First-principles data

According to r²SCAN, cubic cobalt aluminum silicide Co3Al3Si4 (Im-3m) has a shear modulus G of 62 GPa and a Young's modulus of 166 GPa.
At the r²SCAN level, tetragonal potassium zinc tin telluride K2ZnSnTe4 (I-42m) shows a shear modulus G of 12 GPa and a Young's modulus of 30 GPa.
According to r2SCAN+D4, monoclinic gallium aluminum telluride Ga2AlTe3 (C2/m) has a shear modulus G of 13 GPa and a Young's modulus of 32 GPa.
According to r²SCAN, monoclinic Ca-Cd-Sn compound Ca3CdSn3 (C2/m) has a shear modulus G of 22 GPa and a Young's modulus of 57 GPa.
According to r²SCAN, MnIr2Al4 (R-3m) has a shear modulus G of 86 GPa and a Young's modulus of 220 GPa.
According to r²SCAN, CuCd2GaS4 (Cm) has a shear modulus G of 16 GPa and a Young's modulus of 44 GPa.
At the r²SCAN level, tetragonal zirconium tantalum carbide ZrTaC2 (P4/mmm) shows a shear modulus G of 209 GPa and a Young's modulus of 504 GPa.
According to GGA-PBEsol, tetragonal copper mercury selenide CuHg3Se4 (I-42m) has a shear modulus G of 15 GPa and a Young's modulus of 41 GPa.
According to r²SCAN, ScRu4Sn3 (I4/mmm) has a shear modulus G of 103 GPa and a Young's modulus of 262 GPa.
At the r2SCAN+rVV10 level, the aluminum nitride AlN shows a shear modulus G of 132 GPa and a Young's modulus of 328 GPa. When it is measured, the shear modulus is 126 GPa (ceramic, hot-pressed) and the Young's modulus is 320 GPa (ceramic, hot isostatically pressed).
At the r²SCAN level, Y3Co2B2N3 (I4/mmm) shows a shear modulus G of 122 GPa and a Young's modulus of 303 GPa.
At the r²SCAN level, tetragonal magnesium cadmium zinc selenide MgCdZn2Se4 (I-42m) shows a shear modulus G of 22 GPa and a Young's modulus of 58 GPa.
At the r²SCAN level, tetragonal Cu2MgSiS4 (I-42m) shows a shear modulus G of 32 GPa and a Young's modulus of 86 GPa.
According to r²SCAN, monoclinic titanium niobium carbide Ti2NbC (C2/m) has a shear modulus G of 57 GPa and a Young's modulus of 152 GPa.
According to r2SCAN+rVV10, tetragonal silver tungsten selenide Ag2WSe4 (I-42m) has a shear modulus G of 14 GPa and a Young's modulus of 36 GPa.
At the r2SCAN+rVV10 level, monoclinic strontium gallium phosphide Sr3Ga2P4 (C2/c) shows a shear modulus G of 33 GPa and a Young's modulus of 82 GPa.
At the r²SCAN level, NiAs-type VP (P6_3/mmc) shows a shear modulus G of 111 GPa and a Young's modulus of 255 GPa.
At the r2SCAN+rVV10 level, La2CdSi2 (P4/mbm) shows a shear modulus G of 38 GPa and a Young's modulus of 96 GPa.
At the r²SCAN level, orthorhombic Hf-Ir-Zn compound HfIrZn (Cmcm) shows a shear modulus G of 78 GPa and a Young's modulus of 205 GPa.
According to r²SCAN, orthorhombic cobalt nickel copper germanide CoNiCuGe2 (Pmma) has a shear modulus G of 82 GPa and a Young's modulus of 209 GPa.
At the r²SCAN level, trigonal molybdenum aluminum silicide MoAlSi (P3_212) shows a shear modulus G of 132 GPa and a Young's modulus of 322 GPa.
According to r²SCAN, Heusler Pd2HfIn has a shear modulus G of 38.6 GPa and a Young's modulus of 107 GPa.
According to r2SCAN+rVV10, orthorhombic silver cadmium aluminum sulfide AgCd2AlS4 (Pmn2_1) has a shear modulus G of 18 GPa and a Young's modulus of 48 GPa.
At the r²SCAN level, monoclinic Mg2Si5N8 (Cc) shows a shear modulus G of 112 GPa and a Young's modulus of 274 GPa.
According to r²SCAN, rhombohedral AlSiP (R3m) has a shear modulus G of 55 GPa and a Young's modulus of 138 GPa.
According to r2SCAN+rVV10, rhombohedral sodium bismuth selenide NaBiSe2 (R-3m) has a shear modulus G of 25 GPa and a Young's modulus of 63 GPa.
At the r²SCAN level, tetragonal Na-Mg-Tl compound Na3MgTl4 (I4/mmm) shows a shear modulus G of 9 GPa and a Young's modulus of 25 GPa.
According to r2SCAN+rVV10, ABW-type RbAlSiO4 has a shear modulus G of 31 GPa and a Young's modulus of 77 GPa.
According to r²SCAN, cubic titanium niobium nitride Ti7NbN8 (Fm-3m) has a shear modulus G of 197 GPa and a Young's modulus of 485 GPa.
At the r²SCAN level, Pr2GeAs (Cmcm) shows a shear modulus G of 44 GPa and a Young's modulus of 109 GPa.
At the r²SCAN level, MgMnSe2 (P-4m2) shows a shear modulus G of 16 GPa and a Young's modulus of 45 GPa.
At the r²SCAN level, hexagonal TiPo (P6_3/mmc) shows a shear modulus G of 28 GPa and a Young's modulus of 72 GPa.